Q: What does HSE06 give for a nearest-neighbor V_Al–Si_Al pair in wurtzite aluminum nitride (space group No. 186) (charge -1, spin 1/2, about C1 symmetry, nucleus: Al with 4 N at 1.89 to 1.90 Å, 4.62 Å from the atom with the most spin) (remark: the isotropic part lacks core polarization)?
A: The ²⁷Al Fermi contact coupling A_iso is 5.34 MHz and the b(²⁷Al) = (A_∥ − A_iso)/2 is 1.07 MHz.